Calculated properties

Task: estimate the r2SCAN+SOC result for YNp3H8 [Pm-3m] (remark: doubtful: it includes the strain energy of another functional's geometry).
Answer: energy of mixing from NpH2 and YH2 in the Fm-3m structure -13.73 meV/atom